Computed values

According to HSE06, the Cu_{Si} defect in alpha-quartz SiO2 (space group P3_221) (charge -2, spin 1/2, about C2 symmetry, nucleus: O with 2 Si at 1.61 to 1.65 Å, 4.4 Å from the atom with the most spin, mean of 2 alike) has a ¹⁷O principal hyperfine coupling constant (smallest in magnitude) of -0.10 MHz, a principal component of A(¹⁷O) with the second-largest magnitude of -0.15 MHz, a largest-magnitude principal value of the ¹⁷O hyperfine tensor of -1.54 MHz and a core-polarization contribution to the ¹⁷O isotropic hyperfine coupling constant of 0.28 MHz.
According to HSE06, the C_{O} defect in ferroelectric orthorhombic HfO2 (charge +1, spin 1/2, on the O site with 4 Hf at a mean 2.18 Å, about C1 symmetry, nucleus: O with 3 Hf at 2.04 to 2.15 Å, 2.72 Å from the atom with the most spin) (remark: the electron may be partly the host's own) has a ¹⁷O principal hyperfine coupling constant (smallest in magnitude) of -5.01 MHz, a principal component of A(¹⁷O) with the second-largest magnitude of -5.12 MHz, a largest-magnitude principal value of the ¹⁷O hyperfine tensor of -20.8 MHz and a core-polarization contribution to the ¹⁷O isotropic hyperfine coupling constant of 4.01 MHz.